| Crystal | Case | Method | Remark | Result |
|---|---|---|---|---|
| N interstitial at the (101) twin boundary in MnP-type NiSi | solute coverage of one atom per 1.01 nm² | PBEsol | not checked against measurements; the fracture surfaces are metastable | Rice-Wang change in cleavage work per impurity atom (negative when embrittling), impurity at its minimum-energy site on either cleaved surface -0.82 eV |
| uncovered β-Ga2O3 (010) surface | ordered monolayer of the phosphonic acid C4H11O3P (R-PO(OH)2 → RPO3H* + H*, R = butyl, H* on a surface anion), molecules packed at 4.37 per nm², 3 to a cell | rev-vdW-DF2 | not checked against measurements; the uncoated surface has a lower, rebuilt form; protons moved, so the layer isn't quite the equation's product | energy change per molecule on reaction of the gas with the uncoated surface (negative if energy is released) -3.49 eV; reaction energy per unit area relative to the uncoated surface and gas-phase molecules (negative = favorable) -15.2 eV/nm² |
| bilayer of H-WSTe (S-W-Te from the bottom) in AbA CbC stacking | site order: bottom to top, uppercase = anion | LDA | not checked against measurements | E_VBM − E_vac (top side) -3.523 eV; E_C − E_vac,top -3.293 eV |
| Si vacancy decorated with 4 H atoms near the interface of Si3N4 on Si(001) | z = 1.2 Å into Si, with z = 0 at interface 1 | r2SCAN | one site in one model; this method missed its lab check | relaxed Si-H bond length, charge 0 1.474 Å; Si-H stretch harmonic vibrational frequency in the 0 charge state 2287 1/cm; anharmonic silicon-hydrogen stretching wavenumber, charge 0 2224 1/cm; harmonic Si-D stretch wavenumber at charge state 0 1645 1/cm; anharmonic Si-D stretch wavenumber at charge state 0 1613 1/cm |
| bare Co(0001) | C atom (in CH3; bonded to 3 H, and to 3 Co of the surface) of reacted SiMe3(NHSiMe3) (split into C5H16NSi2 (on Co) and CH3 (on Co)), coverage 0.68 per nm² | PBEsol ΔSCF on r2SCAN+rVV10 geometries | its lab check passed, but had no case like this; other products may be lower | C 1s binding energy (referenced to the Fermi level, calibrated to one measured line) 283.97 eV |
| clean hexagonal 4H-SiC(11-20) | Ga atom (in C2H6Ga; bonded to 2 C, and to C of the surface) of reacted GaMe3 (split into C2H6Ga (on C) and CH3 (on Si)), surface coverage 0.93 nm⁻² | PBEsol ΔSCF on r2SCAN+rVV10 geometries | not checked against measurements; other products may be lower | Ga 2p3/2 XPS chemical shift vs. Ga bonded to 3 C in gas-phase TMGa -0.58 eV |
| gaseous SbH(iPr)2⁺ | doublet, cation of: hydridodiisopropylantimony | ωB97X-D3(BJ) | - | Hirshfeld charge q(Sb) 0.59 e; Hirshfeld (stockholder) charge of the terminal H directly attached to the central Sb 0.01 e; Hirshfeld charge on each isopropyl ligand 0.19 e; Hirshfeld spin density on Sb 0.70; Hirshfeld spin density on the terminal H of the central Sb atom 0.04; Hirshfeld spin population on each isopropyl ligand 0.12 |
| a-InGaZnO (In:Ga:Zn = 1:3:6) | O atom (bonded to 2 In and 2 Zn; 2.68 Å from the defect) at an O vacancy holding one H (charge -1; as H on metal; the missing O was bonded to 3 In and 1 Zn; nearest metals In at 2.1 Å, Zn at 2.3 Å, In at 2.4 Å, In at 2.4 Å and In at 3.1 Å) | r2SCAN | not checked against measurements; a learned potential made the glass; it may ionize in a larger cell; metals trap two of the electrons, and in HSE06 such forms are almost never as stable as charge +1; without the cell's charged background, about 0.2 eV higher per unit of positive charge; with the core hole its sign may differ | initial-state ΔBE(O 1s) vs. the O mean in the defect-free film 0.28 eV; O 1s binding energy shift without final-state effects, relative to the same atom in the absence of the defect 0.07 eV |
| reaction in which H2O2 in water oxidizes the gallium–arsenic bond of the GaAs model cluster Ga(OH)2(H2O)-AsH2 | stepwise oxidation mechanism, 6 additional explicit waters, etchant concentration 1 mol/L | ωB97M-V/SMD//B3LYP-D4 | this method missed its lab check; the change with temperature is unreliable; probably too high, as this functional overestimates saddles with a long O-O bond; the metal has fewer neighbors than in many solids, so may react far more easily than its film; the metal may hold too few waters; ωB97M-V's barriers on metals are below measured ones | maximum Gibbs energy rise from the reactants or any minimum to a later transition state at 80 °C 120.6 kJ mol⁻¹; log₁₀(k_TST/s⁻¹) per bond (80 °C, [etchant] = 1 M) -5.0 |
| outward diffusion of S at the Si-terminated MnP-type RhSi(011) surface | axes b < a < c, 1.3 S atoms/nm², from its most stable site up to 2.15 Å deep to that on the surface | RPBE on rescaled rev-vdW-DF2 geometries | not checked against measurements; metastable, as a structure with a displaced host atom lies over 1 eV lower; the saddle leads to a state with a displaced host atom; not the effective barrier, as the route passes a lower minimum that would trap the atom | transition-state energy relative to the initial state, excluding zero-point energy 0.15 eV |
| vacancy of Mo beside O on Te's site in free-standing monolayer 2H-MoTe2 | - | r2SCAN+rVV10 | not checked against measurements | formation energy when neutral (from O2 gas, bcc Mo and solid Te) 1.72 eV |
| baddeleyite-type HfO2 | In–H defect pair (In_{Hf}–H_{i}), charge +1, spin 1/2, about C1 symmetry, nucleus: O with 3 Hf at 2.17 to 2.27 Å and 1 In at 2.19 Å, 2.61 Å from the atom with the most spin | DD-PBE0 on HSE06 geometries | - | Fermi contact hyperfine coupling a_iso of ¹⁷O -1.70 MHz; axial component of the ¹⁷O hyperfine tensor, (A∥ − A_iso)/2 -4.28 MHz; quadrupolar coupling constant χ of oxygen-17 -1.36 MHz; spin density integrated over the atom's Voronoi cell 0.023 electrons |